Calculated properties

compound  functional  remark  n-type SBH [eV]  p-type SBH [eV]
fcc Pt (111) contact on trigonal CdAs2O6 (10-10), lattice match 2  r²SCAN+rVV10 with HSE06 band edges  this method failed a lab check: a barrier's change between two metals on one substrate  1.02  3.20